crystal; symmetry; case; theory; remark; result
CuSi2; Fm-3m; -; AM05+SOC; -; N(E) within ~0.2 eV of E_F 0.370 states/eV per atom
MgPt4PdSb; No. 123; -; HSE12s; -; N(E) within ~0.2 eV of E_F 0.252 states/eV per atom
Ni5Pt3; No. 119; -; r2SCAN meta-GGA; -; "N(E) within ~0.2 eV of E_F 1.154 states/eV per atom; spin polarization near the Fermi level -81.64 %; maximum local spin moment 0.895 Bohr magnetons"
Pb2SnHg2Se5; I4mm; -; TPSS; -; N(E) within ~0.2 eV of E_F 0.225 states/eV per atom
Ta2Mn3Al; No. 123; -; rMS-RPBEl; -; "N(E) within ~0.2 eV of E_F 0.665 states/eV per atom; spin polarization near the Fermi level -75.42 %; maximum local spin moment 1.032 Bohr magnetons"
WVTe4; Cm; -; r2SCAN+SOC; -; N(E) within ~0.2 eV of E_F 0.418 states/eV per atom
Cu2Ag; No. 12; -; DFT (PBEsol); -; "N(E) within ~0.2 eV of E_F 0.294 states/eV per atom; energy difference ΔE with respect to the P63/mmc phase -111.4 meV/atom"
Mn2InAl; P4/mmm; -; DFT-LDA; -; "N(E) within ~0.2 eV of E_F 0.494 states/eV per atom; average band velocity magnitude at E_F 3.815 10⁵ m/s; spin polarization near the Fermi level -26.40 %"
HfPdSb; No. 189; +0.5% equibiaxial strain in (0001); LAK; -; N(E) within ~0.2 eV of E_F 0.733 states/eV per atom
Pd3Au2AgPb2; Amm2; -; HSE06 hybrid DFT; -; N(E) within ~0.2 eV of E_F 0.332 states/eV per atom
Co3Zn2Sn; P-3m1; -; DFT (PBEsol); -; N(E) within ~0.2 eV of E_F 0.470 states/eV per atom
LiMnSb; No. 129; -; WC; not the ground state; "N(E) within ~0.2 eV of E_F 0.647 states/eV per atom; spin polarization near the Fermi level -28.84 %; maximum local spin moment 3.950 Bohr magnetons"
HfCoNiSi2; Cccm; +2.4% biaxial strain in the (001) plane; DFT (PBEsol); -; "N(E) within ~0.2 eV of E_F 0.621 states/eV per atom; E_strain 17.86 meV/atom; average of the two in-plane principal stresses (tension taken as positive) 8.880 GPa"
Co4NiCu3; No. 166; -; MS1; -; "N(E) within ~0.2 eV of E_F 0.554 states/eV per atom; spin polarization near the Fermi level -45.02 %; maximum local spin moment 1.905 Bohr magnetons"
MoCrPt6; No. 123; -; DFT (PBEsol); -; "N(E) within ~0.2 eV of E_F 0.909 states/eV per atom; spin polarization near the Fermi level 45.77 %; maximum local spin moment 3.115 Bohr magnetons; MAE density (easy axis if positive) 0.865 MJ/m³; element-resolved orbital moment for the most magnetic element 0.094 Bohr magnetons"
Ti2PdNi3Al2; No. 156; -2% axial strain in the [1-100] direction; r2SCAN meta-GGA; -; "N(E) within ~0.2 eV of E_F 0.653 states/eV per atom; E_strain 3.757 meV/atom; uniaxial stress (tension positive) -4.137 GPa"
AgPtCu2; No. 13; -; HLE17; -; N(E) within ~0.2 eV of E_F 0.270 states/eV per atom
Pt2Au3; No. 166; at 2 GPa; rMS-RPBEl; -; N(E) within ~0.2 eV of E_F 0.445 states/eV per atom
rock-salt ZnTe; Fm-3m; -; SCAN; -; "N(E) within ~0.2 eV of E_F 0.483 states/eV per atom; average band velocity magnitude at E_F 6.567 10⁵ m/s"
RhRu7; Fm-3m; on the lattice of RhCo7; LDA (VWN); -; N(E) within ~0.2 eV of E_F 0.728 states/eV per atom
ScIrCoGe; F-43m; on the lattice of ScIrCoSn; DFT (PBEsol); -; "N(E) within ~0.2 eV of E_F 0.352 states/eV per atom; average band velocity magnitude at E_F 4.430 10⁵ m/s; spin polarization near the Fermi level 85.57 %; modulus of rigidity (Hill average) 35.22 GPa; aggregate Young's modulus Y (VRH) 95.51 GPa; elastic stiffness c11 152.2 GPa"
α-MoB; -; at 4 GPa; DFT-LDA; -; N(E) within ~0.2 eV of E_F 0.314 states/eV per atom
Ni2CuPb; No. 59; -; mBEEF; doubtful: the average over energy may be far from the value at the Fermi level itself, and can even change the other way; N(E) within ~0.2 eV of E_F 0.517 states/eV per atom
SrMg5; P6/mmm; -; HSE12s; -; N(E) within ~0.2 eV of E_F 0.545 states/eV per atom